Calculations on B₂CoFe₂ (space group No. 127) with DFT (r2SCAN) yield an ε″ (interband, 3 eV) of 15 and an ε″ (interband, 5 eV) of 8.5.
Calculations on AlHfNi (space group No. 189) with DFT (r2SCAN) yield an ε″ (interband, 0.5 eV) of 7.3, an ε″ (interband, 0.75 eV) of 31, an ε″ (interband, 1 eV) of 31, an ε″ (interband, 1.25 eV) of 29, an ε″ (interband, 1.5 eV) of 32 and an ε″ (interband, 2 eV) of 30.
With DFT (r2SCAN), we obtain for CoFeGaGe (space group No. 216) an ε″ (interband, 3 eV) of 11 and an ε″ (interband, 5 eV) of 11.
Calculations on C₃Hf₄Pd (space group No. 166) with DFT (r2SCAN) yield an ε″ (interband, 3 eV) of 9.6 and an ε″ (interband, 5 eV) of 8.2.
With r2SCAN+rVV10, we obtain for Bi₂SbSeY₄ (space group No. 10) an ε″ (interband, 3 eV) of 11 and an ε″ (interband, 5 eV) of 9.7.
Calculations on AlBa₂GaZn₆ (space group No. 12) with DFT (r2SCAN) yield an ε″ (interband, 0.5 eV) of 83, an ε″ (interband, 0.75 eV) of 58, an ε″ (interband, 1 eV) of 45, an ε″ (interband, 1.25 eV) of 32, an ε″ (interband, 1.5 eV) of 24 and an ε″ (interband, 2 eV) of 20.
With DFT (r2SCAN), we obtain for CeLaRu₂Sn₂ (space group No. 8) an ε″ (interband, 0.5 eV) of 31, an ε″ (interband, 0.75 eV) of 34, an ε″ (interband, 1 eV) of 30, an ε″ (interband, 1.25 eV) of 26, an ε″ (interband, 1.5 eV) of 23 and an ε″ (interband, 2 eV) of 20.
Calculations on Cu₇Pd (space group No. 225) with DFT (r2SCAN) yield an ε″ (interband, 0.5 eV) of 101, an ε″ (interband, 0.75 eV) of 74, an ε″ (interband, 1 eV) of 24, an ε″ (interband, 1.25 eV) of 17, an ε″ (interband, 1.5 eV) of 14 and an ε″ (interband, 2 eV) of 13.
Calculations on AmBr₆Cs₂Cu (space group No. 225) with r2SCAN+rVV10 yield an ε″ (interband, 0.5 eV) of 5.0, an ε″ (interband, 0.75 eV) of 3.5, an ε″ (interband, 1 eV) of 0.32, an ε″ (interband, 1.25 eV) of 0.13, an ε″ (interband, 1.5 eV) of 0.12 and an ε″ (interband, 2 eV) of 0.08.
With DFT (r2SCAN), we obtain for In₅Sr (space group No. 191) an ε″ (interband, 0.5 eV) of 100, an ε″ (interband, 0.75 eV) of 90, an ε″ (interband, 1 eV) of 68, an ε″ (interband, 1.25 eV) of 56, an ε″ (interband, 1.5 eV) of 44 and an ε″ (interband, 2 eV) of 19.
Calculations on Al₂La₆Ni (space group No. 189) with DFT (r2SCAN) yield an ε″ (interband, 3 eV) of 9.3 and an ε″ (interband, 5 eV) of 5.1.
With DFT (r2SCAN), we obtain for ordered Mg₁.₅Zn₀.₅Au (space group No. 123) an ε″ (interband, 3 eV) of 3.4 and an ε″ (interband, 5 eV) of 2.7.
Calculations on Ag₇BiMg₂Sn₂ (space group No. 65) with DFT (r2SCAN) yield an ε″ (interband, 3 eV) of 10 and an ε″ (interband, 5 eV) of 4.1.
With DFT (r2SCAN), we obtain for B₂CoFeHf (space group No. 119) an ε″ (interband, 3 eV) of 14 and an ε″ (interband, 5 eV) of 7.7.
Calculations on Ti2AgC (space group R-3m) with DFT (r2SCAN) yield an ε″ (interband, 0.5 eV) of 57, an ε″ (interband, 0.75 eV) of 68, an ε″ (interband, 1 eV) of 48, an ε″ (interband, 1.25 eV) of 29, an ε″ (interband, 1.5 eV) of 17 and an ε″ (interband, 2 eV) of 8.0.
Calculations on Y3Ir2Si4 (space group C2/m) with DFT (r2SCAN) yield an ε″ (interband, 0.5 eV) of 53, an ε″ (interband, 0.75 eV) of 40, an ε″ (interband, 1 eV) of 27, an ε″ (interband, 1.25 eV) of 18, an ε″ (interband, 1.5 eV) of 17 and an ε″ (interband, 2 eV) of 12.
Calculations on ErPdAl (space group P-62m) with DFT (r2SCAN) yield an ε″ (interband, 0.5 eV) of 50, an ε″ (interband, 0.75 eV) of 39, an ε″ (interband, 1 eV) of 30, an ε″ (interband, 1.25 eV) of 27, an ε″ (interband, 1.5 eV) of 16 and an ε″ (interband, 2 eV) of 14.
Calculations on InPt₆Sn (space group No. 123) with DFT (r2SCAN) yield an ε″ (interband, 3 eV) of 16 and an ε″ (interband, 5 eV) of 6.8.
With DFT (r2SCAN), we obtain for HfSc₂Zn₂ (space group No. 63) an ε″ (interband, 3 eV) of 13 and an ε″ (interband, 5 eV) of 6.8.
Calculations on AuBi₂Sb₂Sr₄ (space group No. 12) with r2SCAN+rVV10 yield an ε″ (interband, 0.5 eV) of 0.32, an ε″ (interband, 0.75 eV) of 2.5, an ε″ (interband, 1 eV) of 3.5, an ε″ (interband, 1.25 eV) of 4.3, an ε″ (interband, 1.5 eV) of 6.7 and an ε″ (interband, 2 eV) of 14.
With DFT (r2SCAN), we obtain for AlRhZn₂ (space group No. 119) an ε″ (interband, 0.5 eV) of 9.7, an ε″ (interband, 0.75 eV) of 14, an ε″ (interband, 1 eV) of 23, an ε″ (interband, 1.25 eV) of 23, an ε″ (interband, 1.5 eV) of 17 and an ε″ (interband, 2 eV) of 13.
Calculations on AgAl₃Sc₃Si₂ (space group No. 189) with DFT (r2SCAN) yield an ε″ (interband, 3 eV) of 14 and an ε″ (interband, 5 eV) of 9.4.
Calculations on YbOsO3 (space group Cmcm) with DFT (r2SCAN) yield an ε″ (interband, 0.5 eV) of 4.8, an ε″ (interband, 0.75 eV) of 4.7, an ε″ (interband, 1 eV) of 4.3, an ε″ (interband, 1.25 eV) of 3.6, an ε″ (interband, 1.5 eV) of 4.6 and an ε″ (interband, 2 eV) of 3.9.
With DFT (r2SCAN), we obtain for Ga₃Ti₄W (space group No. 139) an ε″ (interband, 3 eV) of 22 and an ε″ (interband, 5 eV) of 12.